Computed values

| Compound | Case | Theory | Remark | Lowest segregation energy, referenced to a substitutional site in bulk CoSi₂ (negative values favour segregation) [eV] |
|---|---|---|---|---|
| Ni substituting for Co at the Σ11 (113)[1-10] symmetric tilt grain boundary in fluorite CoSi2 | one solute atom per 0.94 nm² | DFT (r2SCAN) | not checked against measurements | 0.12 |